Computed values

With r²SCAN, we obtain for MnPb (P213) a net magnetic moment of 1.82 μB/atom.